Computed values

Compound & Space group & System & Functional & Result \\
\hline
Sr2Pd3ZnGe4 & No. 115 & under uniaxial strain of +1% in the [001] direction, other dimensions fixed & hybrid DFT (HSE06) & calculated band gap Eg 0.00 eV \\
C8H14O6Se2 & No. 2 & keeping the C8H14O6S2 lattice & HSE06+D3 & calculated band gap Eg 5.88 eV \\
Zr4MoGe3 & No. 140 & - & vdW-DF-cx & density of states N(E) averaged over approximately EF ± 0.4 eV 0.626 states/eV per atom \\
barium boride & No. 221 & - & DFT (PBEsol) & B0 151 GPa \\